Calculated properties

Li2MnBr4 (Cmmm)
functional: r2SCAN+U
electron DOS mass: 3.84 m_e
minimum energy separation to the next conduction band for states near the CBM: 0.46 eV
minimum directional electron effective mass: 0.72 m_e
vertical energy gap from the conduction band edge to the next band up: 0.59 eV
hole DOS mass: 5.82 m_e
minimum splitting between the top two valence bands near the VBM: 0.03 eV

KFeSe2 (C2/c)
functional: r2SCAN meta-GGA
electron DOS mass: 5.099 m_e
minimum directional electron effective mass: 2.324 m_e
maximum directional electron effective mass: 13.49 m_e
vertical energy gap from the conduction band edge to the next band up: 0.12 eV
hole DOS mass: 1.952 m_e
effective hole mass mh* along the direction of smallest mass: 0.654 m_e

Ga2SeS (P6_3mc)
functional: r2SCAN meta-GGA
electron DOS mass: 1.16 m_e
minimum directional electron effective mass: 0.40 m_e
maximum directional electron effective mass: 0.50 m_e
vertical energy gap from the conduction band edge to the next band up: 0.26 eV
hole DOS mass: 0.90 m_e
effective hole mass mh* along the direction of smallest mass: 0.18 m_e

Sr2TaSbO6 (P21/c)
functional: r2SCAN meta-GGA
electron DOS mass: 0.55 m_e
minimum directional electron effective mass: 0.48 m_e
maximum directional electron effective mass: 0.78 m_e
vertical energy gap from the conduction band edge to the next band up: 0.15 eV
hole DOS mass: 0.76 m_e
effective hole mass mh* along the direction of smallest mass: 0.37 m_e

BaS3 (P-42_1m)
functional: r2SCAN+rVV10
electron DOS mass: 1.36 m_e
minimum directional electron effective mass: 0.58 m_e
maximum directional electron effective mass: 2.64 m_e
vertical energy gap from the conduction band edge to the next band up: 0.19 eV
hole DOS mass: 2.29 m_e
effective hole mass mh* along the direction of smallest mass: 1.39 m_e

vacancy-ordered double perovskite Cs2PdBr6 (Fm-3m)
functional: r2SCAN+rVV10
electron DOS mass: 1.113 m_e
minimum directional electron effective mass: 0.562 m_e
maximum directional electron effective mass: 0.562 m_e
vertical energy gap from the conduction band edge to the next band up: 1.00 eV
hole DOS mass: 6.18 m_e
effective hole mass mh* along the direction of smallest mass: 1.654 m_e

InGa3AsP3 (Amm2)
functional: r2SCAN+rVV10
electron DOS mass: 0.13 m_e
minimum directional electron effective mass: 0.11 m_e
maximum directional electron effective mass: 0.16 m_e
vertical energy gap from the conduction band edge to the next band up: 0.35 eV
hole DOS mass: 0.50 m_e
effective hole mass mh* along the direction of smallest mass: 0.13 m_e

NbS2Cl2 (C2/m)
functional: r2SCAN+rVV10
electron DOS mass: 2.95 m_e
minimum directional electron effective mass: 1.30 m_e
maximum directional electron effective mass: 3.08 m_e
vertical energy gap from the conduction band edge to the next band up: 0.65 eV
hole DOS mass: 4.06 m_e
effective hole mass mh* along the direction of smallest mass: 1.00 m_e

TlLa5Te8 (I-4)
functional: r2SCAN meta-GGA
electron DOS mass: 0.789 m_e
minimum directional electron effective mass: 0.82 m_e
maximum directional electron effective mass: 1.16 m_e
vertical energy gap from the conduction band edge to the next band up: 0.14 eV
hole DOS mass: 2.019 m_e
effective hole mass mh* along the direction of smallest mass: 0.684 m_e

CsGeI3 (R3m)
functional: r2SCAN+rVV10
electron DOS mass: 0.35 m_e
minimum directional electron effective mass: 0.15 m_e
maximum directional electron effective mass: 0.39 m_e
vertical energy gap from the conduction band edge to the next band up: 0.29 eV
hole DOS mass: 0.12 m_e
effective hole mass mh* along the direction of smallest mass: 0.10 m_e

PbSnS2 (P2_1)
functional: r2SCAN+rVV10
electron DOS mass: 1.13 m_e
minimum directional electron effective mass: 0.21 m_e
maximum directional electron effective mass: 0.43 m_e
vertical energy gap from the conduction band edge to the next band up: 0.34 eV
hole DOS mass: 0.45 m_e
effective hole mass mh* along the direction of smallest mass: 0.24 m_e

kesterite Na2ZnSnS4
functional: r2SCAN meta-GGA
electron DOS mass: 0.36 m_e
minimum directional electron effective mass: 0.37 m_e
maximum directional electron effective mass: 0.38 m_e
vertical energy gap from the conduction band edge to the next band up: 1.59 eV
hole DOS mass: 0.95 m_e
effective hole mass mh* along the direction of smallest mass: 0.59 m_e